Computed values

LiSe8 in C2/m, No. 12 by rVV10 -> volume per atom 26.4 A^3/atom
Nb5VMo2 in C2, No. 5, -4.5% axial strain in the [100] direction by r2SCAN meta-GGA -> maximum first-shell bond length around molybdenum 3.323 Å, average transverse strain 1.870 %
La2Rh4ZnIn5 in Cmmm, No. 65 by DFT (PBEsol) -> ΔEf -0.47 eV per atom
antifluorite magnesium silicide, at a pressure of 1.5 GPa by PET-MAD-S 1.6 (machine-learned potential) -> lowest zone-center optical phonon frequency (negative if imaginary) 279.4 cm⁻¹